First-principles data

## *MoF₅ → *MoF₄ + *F on NH*-precovered Mo(110), 10.7 NH* nm⁻², 1.12 nm² cell
rev-vdW-DF2 results
remark: the barrier may be too high, as the path starts above the reactants' lowest state; the saddle has no imaginary mode on a rigid slab; the layer rearranges into a higher form than its reference, and a lower one may exist
Mo-F separation at the saddle point for the dissociating bond: 3.01 angstrom
net Bader charge on the adsorbate in the activated complex: -1.47 e
zero-point energy correction to the forward activation energy: -0.01 eV